Simulation summary

compound; symmetry; system; method; remark; result
hexagonal Na6AsBi (11-20) surface; P-6m2, No. 187; 7.9 Å slab; PBEsol; -; electron work function 3.51 eV
tetragonal Ca3ZrPd4 (110) surface; P4/mmm, No. 123; 7.2 Å slab; HSE06; -; electron work function 3.29 eV
tetragonal In8Al; I4/mmm, No. 139; -; PBEsol; doubtful; electronic density of states near the Fermi level (within about 0.2 eV) 0.437 states/eV per atom
trigonal YCr2O6 (11-20) surface; P-31m, No. 162; 9.8 Å slab; PBEsol; -; "electronic density of states near the Fermi level (within about 0.2 eV) 0.287 states/eV per atom; spin polarization near E_F 100 %; max. atomic spin moment m_s 1.719 Bohr magnetons"
monoclinic Fe3CoP4; Pm, No. 6; Mn incorporated on the Co sublattice, on 1 of 4 sublattice sites; PBEsol; doubtful: the average over energy may be far from the value at the Fermi level itself, and can even change the other way; spin polarization near E_F -30.26 %
Ta5Nb2Co6; R-3m; -; MACE-MPA-0 (machine-learned potential); -; "C44 65.85 GPa; polycrystalline Poisson's ratio ν (Hill average) 0.341; polycrystalline longitudinal sound velocity 5.222 km/s; isotropic aggregate V_S 2.565 km/s; Debye temperature Θ_D from the average sound velocity 352.1 K"
rhombohedral ScZr4Se8; R-3m, No. 166; -; r2SCAN; -; electronic density of states near the Fermi level (within about 0.4 eV) 0.418 states/eV per atom
trigonal Ba3Hf2MnO9; P-3m1, No. 164; neutral vacant Ba site (site 2 of 2), 30-atom supercell; r2SCAN; doubtful: the moment doesn't fit the electron count, so bands are partly filled on this k-mesh; "total spin moment m_s of the cell 6.856 Bohr magnetons; max. atomic spin moment m_s 2.744 Bohr magnetons"
HfMo2O8; -; neutral vacant O site (2-fold site) in a sheet, 33-atom supercell; r2SCAN; -; EA 5.26 eV
tetragonal AgZn2AlSe4; I-42m, No. 121; -; PBEsol+D3(BJ); -; electron band mass 0.10 mₑ
SbSeCl; -; two-dimensional (2D) nanosheet; r2SCAN; doubtful; EA 4.47 eV
orthorhombic CoAsO4 (110) surface; Imma, No. 74; 4.0 Å slab; HSE06; -; max. atomic spin moment m_s 1.835 Bohr magnetons